Within GGA-PBEsol, CsLi₂P (space group R-3m, no. 166) is found to have an average electron effective mass of 0.25 m_e. CsI₃Rb₂ (space group P-3m1, no. 164) was studied in r²SCAN, where its average electron effective mass equals 0.35 m_e. Within HLE17, Ba₂F₂HgTe₂ (space group P-4m2, no. 115) is found to have an average electron effective mass of 0.35 m_e. Within r²SCAN, Cu₂S₃Sc₂Te (space group C2, no. 5) is found to have an average electron effective mass of 0.58 m_e.